DFT results

We ran HSE06 on the (110) surface of Hf3Zr2N4 (C2/m) (9.0 Å film) (remark: doubtful: it includes the strain energy of another functional's geometry) and found that its surface formation energy is 2.63 J/m². We ran r2SCAN on the (110) surface of wolframite-type ScNbO4 (P2/c) (3.7 Å film) and found that its surface formation energy is 1.18 J/m². When a (001) slab of Ta$_2$Ti$_2$C$_3$ (C2/m) (5.2 Å thick layer) is calculated with HSE06 (remark: doubtful: it includes the strain energy of another functional's geometry), the surface formation energy is 2.46 J/m². We ran r²SCAN+rVV10 on a (11$\bar{2}$0) slab of AlCuTi (P$\bar{6}$m2) (10.5 Å thick layer) and found that its surface formation energy is 2.22 J/m². We ran PBEsol on a (010) slab of HgCdMgTe$_3$ (Cm) (4.6 Å thick layer) and found that its surface formation energy is 0.23 J/m². When the (010) surface of Ga3Al2NP4 (Cm) (7.5 Å film) is calculated with LDA (remark: doubtful: it includes the strain energy of another functional's geometry), the surface formation energy is 0.96 J/m². We ran AM05 on the (110) surface of HfTi4N5 (I4/mmm) (8.6 Å film) (remark: doubtful: it includes the strain energy of another functional's geometry) and found that its surface formation energy is 1.54 J/m². We ran EAM (force field) on a (101) slab of AlTa$_2$ (I4/mcm) (9.9 Å thick layer) and found that its surface formation energy is 1.51 J/m². We ran r²SCAN+SOC on a (100) slab of Bi$_4$ZnMgSr$_2$ (I$\bar{4}$m2) (11.4 Å thick layer) (remark: doubtful: it includes the strain energy of another functional's geometry) and found that its surface formation energy is 0.56 J/m². We ran r2SCAN on a (001) slab of Zn$_3$Ni$_4$Mn$_2$ (C2/m) (14.7 Å thick layer) (remark: doubtful: it includes the strain energy of another functional's geometry) and found that its surface formation energy is 1.74 J/m². We ran HSE06 on the (101) surface of Sr2YCu3O6 (P4/mmm) (10.7 Å film) (remark: doubtful: it includes the strain energy of another functional's geometry) and found that its surface formation energy is 0.88 J/m². We ran HSE06 on a (010) slab of Ti$_2$ZrSiO$_8$ (Cmmm) (9.7 Å thick layer) and found that its surface formation energy is 0.77 J/m². When a (11$\bar{2}$0) slab of MnScCsBr$_6$ (P312) (10.2 Å thick layer) is calculated with r²SCAN+rVV10 (remark: doubtful: it includes the strain energy of another functional's geometry), the surface formation energy is 0.26 J/m². We ran r2SCAN on a (10$\bar{1}$0) slab of PdZrSi (P$\bar{6}$2m) (11.4 Å thick layer) and found that its surface formation energy is 2.34 J/m². When a (11$\bar{2}$0) slab of TlO$_3$Cl (R3m) (6.0 Å thick layer) is calculated with PBEsol, the surface formation energy is 0.11 J/m². We ran r2SCAN on a (11$\bar{2}$0) slab of Ni$_2$PdCo (P$\bar{6}$m2) (5.1 Å thick layer) (remark: doubtful: it includes the strain energy of another functional's geometry) and found that its surface formation energy is 2.01 J/m². We ran PET-OMat-S (machine-learned potential) on a (001) slab of NiVGe (Pnma) (3.5 Å thick layer) and found that its surface formation energy is 1.79 J/m². We ran SevenNet-l3i5 (machine-learned potential) on a (100) slab of SnAu$_2$SrS$_4$ (I222) (12.9 Å thick layer) and found that its surface formation energy is 0.21 J/m². We ran SevenNet-l3i5 (machine-learned potential) on the (010) surface of KNaTl2O2 (Cm) (3.5 Å film) and found that its surface formation energy is 0.24 J/m². When a (100) slab of SnInRh$_2$ (I4/mmm) (6.5 Å thick layer) is calculated with r2SCAN, the surface formation energy is 1.04 J/m². When a (0001) slab of ZrSc$_3$ (P6$_3$/mmc) (7.6 Å thick layer) is calculated with HSE06 (remark: doubtful: it includes the strain energy of another functional's geometry), the surface formation energy is 1.47 J/m². We ran r2SCAN on a (010) slab of Co$_3$FeGe (Cmcm) (14.1 Å thick layer) and found that its surface formation energy is 2.88 J/m². When the (110) surface of MoMn2Ga (P4/mmm) (8.4 Å film) is calculated with PBEsol (remark: doubtful), the surface formation energy is 2.07 J/m². We ran WC on a (100) slab of TaTi$_4$N$_4$ (I4/m) (13.3 Å thick layer) (remark: doubtful: it includes the strain energy of another functional's geometry) and found that its surface formation energy is 2.65 J/m². We ran HSE06 on the (110) surface of FrRbMnF6 (F-43m) (12.5 Å film) and found that its surface formation energy is 0.12 J/m². When the (101) surface of Ti3FeRh2 (P4/mmm) (11.2 Å film) is calculated with optB88-vdW (remark: doubtful: it includes the strain energy of another functional's geometry), the surface formation energy is 2.59 J/m². We ran PBEsol on a (110) slab of Nb$_3$Ta$_5$ (P4/mmm) (9.3 Å thick layer) and found that its surface formation energy is 2.45 J/m². We ran PET-OMAD-S (machine-learned potential) on a (110) slab of InCu$_2$Hf (Fm$\bar{3}$m) (6.7 Å thick layer) and found that its surface formation energy is 1.44 J/m². We ran SevenNet-0 (machine-learned potential) on a (10$\bar{1}$0) slab of InPt$_2$Ca (P6$_3$/mmc) (7.9 Å thick layer) and found that its surface formation energy is 1.01 J/m². When the (110) surface of LiCu2Si (Fm-3m) (6.0 Å film) is calculated with MACE-MPA-0 (machine-learned potential), the surface formation energy is 1.12 J/m². We ran SevenNet-0 (machine-learned potential) on a (001) slab of TiYF$_6$ (Fm$\bar{3}$m) (12.4 Å thick layer) and found that its surface formation energy is 0.57 J/m². When a (001) slab of zirconium dodecaboride (Fm$\bar{3}$m) (3.7 Å thick layer) is calculated with r2SCAN, the surface formation energy is 3.85 J/m².